First-principles data

When Sr₂HfO₄ (Cmce, #64) is calculated with r²SCAN, the ε_elec from r2SCAN is 3.77.
We ran r²SCAN on cubic MgZrF₆ and found that its ε_elec from r2SCAN is 1.96.
We ran r²SCAN on CaMgSiO₄ olivine and found that its ε_elec from r2SCAN is 2.75.
When Na₃Bi₂O₂F₅ (I4/mmm, #139) is calculated with r²SCAN, the ε_elec from r2SCAN is 2.99.
When YBiTe₃ (R3̄m, #166) is calculated with r²SCAN, the ε_elec from r2SCAN is 13.86.
When LiBH₄ (Cc, #9) is calculated with r²SCAN, the ε_elec from r2SCAN is 2.49.
We ran r²SCAN on Ba2LuF7 (P-1) and found that its ε_elec from r2SCAN is 2.36.
When Mg(SO₃F)₂·2H₂O (P2₁/c, #14) is calculated with r²SCAN, the ε_elec from r2SCAN is 2.09.